{"compound": "gas-phase proton-transfer reaction InCl₃ + CH₃OH → In(CH₃O)Cl₂ + HCl", "method": "CCSD(T)//ωB97X-D3(BJ)", "reaction enthalpy at 298 K [kJ/mol]": 75.0}
{"compound": "the gas-phase reaction MeCpH → MeCp + H", "system": "MeCpH: 1-methylcyclopentadiene", "method": "ωB97M(2)//PBE0-D3(BJ)", "reaction enthalpy at 298 K [kJ/mol]": 338.8}
{"compound": "oxidative addition reaction Pt(CH₃)₂(CO)₂ + H₂ → PtH₂(CH₃)₂(CO)₂ in the gas phase", "method": "r2SCAN-D4//ωB97X-D3(BJ)", "remark": "the same calculation in ωB97M-V missed its lab check on transition metals' reaction enthalpies", "reaction enthalpy at 298 K [kJ/mol]": 61.8}
{"compound": "gas-phase reaction Al(CH3)2Cl → Al(CH3) + CH3Cl", "method": "CCSD(T)//PBE0-D3(BJ)", "remark": "not checked against measurements", "reaction enthalpy at 298 K [kJ/mol]": 344.5}
{"compound": "the gas-phase reaction Sb(NiPr2)3 → SbH(NiPr2)2 + iPrN=CMe2", "method": "ωB97M(2)//PBE0-D3(BJ)", "remark": "not checked against measurements", "reaction enthalpy at 298 K [kJ/mol]": 65.0}
{"compound": "gas-phase protolysis InCp + HCOOH → In(HCOO) + CpH", "method": "CCSD(T)//ωB97X-D3(BJ)", "reaction enthalpy at 298 K [kJ/mol]": 5.0}
{"compound": "gas-phase reaction Zn(OMe)2 + H2S → Zn(OMe)(SH) + MeOH", "method": "PBE0-D3(BJ)", "remark": "not checked against measurements", "reaction enthalpy at 298 K [kJ/mol]": -68.9, "reaction entropy at 298 K and 1 bar [J/(mol K)]": 16}
{"compound": "gas-phase reaction CH3CH(CH3)CH(CH3)CH3 → CH3C(CH3)C(CH3)CH3 + H2", "method": "r2SCAN+rVV10//PBE0-D3(BJ)", "remark": "not checked against measurements", "reaction enthalpy at 298 K [kJ/mol]": 111.7}
{"compound": "gas-phase reaction Nb(OEt)5 → Nb(OH)(OEt)4 + C2H4", "method": "CCSD(T)//PBE0-D3(BJ)", "remark": "not checked against measurements", "reaction enthalpy at 298 K [kJ/mol]": 59.5}
{"compound": "gas-phase proton-transfer reaction SiHCl₃ + CH₃OH → SiHCl₂OCH₃ + HCl", "method": "CCSD(T)//ωB97X-D3(BJ)", "reaction enthalpy at 298 K [kJ/mol]": -29.8}
{"compound": "gas-phase reaction Zn(OEt)2 → ZnH(OEt) + MeCHO", "method": "ωB97M-V//PBE0-D3(BJ)", "remark": "not checked against measurements", "reaction enthalpy at 298 K [kJ/mol]": 75.3, "Gibbs energy of reaction at 298 K and 1 bar [kJ/mol]": 23, "Gibbs energy of reaction at 500 K and 1 bar [kJ/mol]": -14, "Gibbs energy of reaction at 700 K and 1 bar [kJ/mol]": -52}
{"compound": "silylation channel of the gas-phase AlH(CH₃)₂ + SiH₄ reaction leading to Al(SiH₃)(CH₃)₂ + H₂", "method": "r2SCAN-D4//ωB97X-D3(BJ)", "remark": "not checked against measurements", "reaction enthalpy at 298 K [kJ/mol]": 4.0}